When the N5 Ta4 (001) surface (space group I4/m) (8.5 Å film) is calculated with GGA-PBEsol, the work function is 3.1 eV.